DFT results

According to HSE06 on r2SCAN geometries, an In atom (bonded to 5 O at 2.07 to 2.36 Å) in amorphous InGaZnO4 (cooled at 270 K/ps) (defect-free, quenched sample 1) (remark: such values missed their lab check, which had only other elements; a learned potential made the glass; the sign means little, as η is near 1) has a ¹¹⁵In NQCC (C_Q) of -130 MHz.